Computed values

At the transition-state theory on HSE06-D3(BJ)//r2SCAN+rVV10 with a CCSD(T) cluster correction level, the reaction O-AlMeCl* + H2O2 → O-AlCl(OOH)* + CH4 (co-reactant's ligand exchange; following O-H* + AlMe2Cl → O-AlMeCl* + CH4; the grafted Al is bonded to one O and one OH of the surface) on α-cristobalite SiO2(101) with 4.9 single silanols per nm² (1.63 nm² cell) (remark: r2SCAN+rVV10 missed its lab check on barriers) shows a log10(kf/s⁻¹) at 300 °C starting from the adsorbed pre-reaction complex of 2.1 and a log10(kf/s⁻¹) at 400 °C starting from the adsorbed pre-reaction complex of 3.6.